DFT results

When rhombohedral ScTaPd2Ge2 (R3m) is calculated with PET-OMat-S (machine-learned potential), the single-crystal elastic constant C44 is 36.21 GPa. When YScBi2O6 (R3) is calculated with MACE-MPA-0 (machine-learned potential), the single-crystal elastic constant C44 is 49.37 GPa, the Poisson's ratio (Voigt–Reuss–Hill average) is 0.344, the vL (polycrystal) is 5.132 km s⁻¹, the shear sound speed (polycrystalline) is 2.501 km s⁻¹ and the θD^el is 337.6 K. We ran DFT-PBE on Ag and found that its single-crystal elastic constant C44 is 41.24 GPa. Experiment gives it a C44 of 46 GPa (single crystal, 300 K). We ran PET-OMat-S (machine-learned potential) on rhombohedral FeCuSi4 (R-3m) and found that its single-crystal elastic constant C44 is 52.40 GPa. We ran PET-OMat-S (machine-learned potential) on trigonal PdNi2 (P-3m1) and found that its single-crystal elastic constant C44 is 70.96 GPa, its Poisson's ratio (Voigt–Reuss–Hill average) is 0.319, its vL (polycrystal) is 5.401 km s⁻¹, its shear sound speed (polycrystalline) is 2.783 km s⁻¹ and its θD^el is 399.8 K. We ran PET-OMat-S (machine-learned potential) on MgCoO2 (P3m1) (remark: not the ground state) and found that its single-crystal elastic constant C44 is 36.80 GPa. We ran DFT-PBEsol on In3P2Sb (P3m1) and found that its single-crystal elastic constant C44 is 22.82 GPa, its Poisson's ratio (Voigt–Reuss–Hill average) is 0.300, its empirically estimated Vickers hardness is 3.854 GPa, its vL (polycrystal) is 4.162 km s⁻¹, its shear sound speed (polycrystalline) is 2.223 km s⁻¹ and its θD^el is 242.6 K. When trigonal KTlI2 (P-3m1) is calculated with MACE-MPA-0 (machine-learned potential), the single-crystal elastic constant C44 is 7.85 GPa, the Poisson's ratio (Voigt–Reuss–Hill average) is 0.276, the vL (polycrystal) is 2.071 km s⁻¹, the shear sound speed (polycrystalline) is 1.153 km s⁻¹ and the θD^el is 106.4 K.